Compound; Space group; Case; Theory; Remark; Result
a-In–Ga–Zn–O with cation ratio In:Ga:Zn = 3:1:2; -; "O atom (bonded to 1 In, 1 Ga and 1 Zn; 3.79 Å from the defect) at interstitial H (charge -1; as a hydroxyl; nearest metals Zn at 2.3 Å, Zn at 2.5 Å, In at 2.8 Å, In at 2.8 Å and Zn at 2.9 Å)"; LAK on r2SCAN geometries; "such values missed their lab check; a learned potential made the glass; it may ionize in a larger cell; metals trap two of the electrons, and in HSE06 such forms are almost never as stable as charge +1"; ¹⁷O quadrupole coupling constant (C_Q) -4.73 MHz
second transition structure along the aqueous pathway for H3O⁺-assisted Si–O scission by HF in SiO2 modeled as a Si(OH)2F-OSi(OH)3 cluster; -; "3 further explicit waters, etchant at 1 mol/L, its parts already together, associative path; at this point: H transfer"; B3LYP-D4/C-PCM; -; "length of the Si–O bond to the leaving group 1.856 Å; unsigned wavenumber of the imaginary mode 474 cm^-1"
diamond cubic elemental silicon; Fd-3m; oxygen substitutional, lowest formation energy configuration for each q; DD-r2SCAN; -; "lowest principal value of the elastic dipole tensor for q = +1, EF = E_VBM (positive = expansive) -11.5 eV; intermediate principal component of the defect elastic dipole in charge state +1, Fermi energy at the valence-band maximum, positive for a defect that expands the host -0.7 eV; elastic dipole tensor, max. principal value (q = +1, EF at VBM, > 0 for expansion) 3.3 eV"
amorphous Ga2O3; -; one H2O molecule; transition-state theory on r2SCAN on r2SCAN+rVV10 geometries; "not checked against measurements; a learned potential made the glass; for the intact gas, which may also react with the glass; may be too low, as a cell with no path isn't counted; uncertain by an order of magnitude or more; a real film may be far more permeable; in some cells the gas reacts beyond the saddle, or one of the path's saddles is unconfirmed, so the barrier may be too low"; "log10 of the permeability in mol/(m s Pa) (dilute gas, 25 °C, median from one cell) -58.1; log10 of the permeability in mol/(m s Pa) (dilute gas, 200 °C, median from one cell) -42.7; log10 of the permeability in mol/(m s Pa) (dilute gas, 400 °C, median from one cell) -35.0"
neutral Al atom interacting with a neutral Mn atom in vacuum; -; lowest electronic state identified; scalar-relativistic r2SCAN; -; "highest occupied orbital eigenvalue εH at 0.45 Å -6.43 eV; highest occupied orbital eigenvalue εH at 0.5 Å -6.72 eV; highest occupied orbital eigenvalue εH at 0.6 Å -6.53 eV; highest occupied orbital eigenvalue εH at 0.7 Å -5.51 eV; highest occupied orbital eigenvalue εH at 0.8 Å -3.99 eV; highest occupied orbital eigenvalue εH at 0.9 Å -3.46 eV"
NiSi (nickel monosilicide); Pnma; substitutional ruthenium on the nickel site; optB86b-vdW on r2SCAN geometries; not checked against measurements; solution energy of Ru relative to bulk Ru and bulk Ni -0.05 eV
Si(110) with hydrogen termination; -; neutral In atom on Si's site, A_cell = 1.25 nm²; rev-vdW-DF2//r2SCAN+rVV10; r2SCAN+rVV10 missed its lab check; "segregation energy from the sixth atomic layer to the top atomic layer (negative if favourable) 0.09 eV; segregation energy from the sixth atomic layer to the second atomic layer (negative if favourable) -0.12 eV; segregation energy from the sixth atomic layer to the third atomic layer (negative if favourable) -0.02 eV; segregation energy from the sixth atomic layer to the fourth atomic layer (negative if favourable) -0.02 eV; segregation energy from the sixth atomic layer to the top atomic layer, with that site's H gone to the gas as ½ H2 (negative if favourable) -0.43 eV"
hydroxylated monoclinic ZrO2(-111), with 4.5 bridging OH per nm²; -; "reaction O-H* + Ru(tmm)(CO)3 → O-Ru(CO)3(tmm·H)* (Ru(tmm)(CO)3 = tricarbonyl(trimethylenemethane)ruthenium) at a full inhibitor layer of aniline (bound by aniline + OH* → C6H6N* + H2O; 2.3 per nm²), less one molecule per cell,, 1.33 nm² cell, gas at 10 Pa"; transition-state theory on optB88-vdW//r2SCAN+rVV10; "not checked against measurements; other bonds change too; the product can fall back, so it assumes a further step that takes 1 s; with estimated vibrations"; "log10 of the net rate per site in s⁻¹ at 150 °C, ignoring competing reactions -9.9; log10 of the net rate per site in s⁻¹ at 250 °C, ignoring competing reactions -10.3; log10 of the net rate per site in s⁻¹ at 350 °C, ignoring competing reactions -10.8"
clean Cu(111) surface; -; "tricarbonyl(2,3-dimethylbutadiene)ruthenium adsorbed on a full inhibitor layer of aniline (bound by aniline → C6H6N* + ½ H2; 5.4 per nm²), in-plane cell area 1.48 nm²"; r2SCAN+rVV10; -; "shortest O–H distance between the molecule and an inhibitor (O in the molecule, H in the inhibitor) 2.48 Å; vertical distance of the precursor's Ru above the undisturbed layer's highest heavy atom 4.4 Å; Bader net charge of the adsorbate -0.01 e"
SiO2 (silicon dioxide); P3121; α-quartz structure, (0001)[-12-10] shear, all other stress components relaxed; HSE06 on r2SCAN geometries; "the indices depend on the axes' setting, which may be turned 180° about c from the usual one; past the first instability in r2SCAN; on a coarse k-mesh that may miss the band edges"; bandgap at the r2SCAN peak stress 7.41 eV
H⁺ fragment ion production via e⁻ + WH2F4 → WHF4 + H⁺ + 2e⁻ in the gas phase; -; -; PBE0-D3(BJ)//ωB97X-D3(BJ); not checked against measurements; thermochemical onset at 0 K 15.70 eV
the aqueous reaction NH2OH + Si(OH)3(NH2) → NH3 + Si(OH)3(ONH2); -; undissociated molecules at 1 mol/L in pure water, no explicit solvent; DLPNO-CCSD(T)/CBS//B3LYP-D4 plus ωB97M-V/SMD solvation; checked against only a few measurements; G(products) − G(reactants) at 25 °C -32.0 kJ mol⁻¹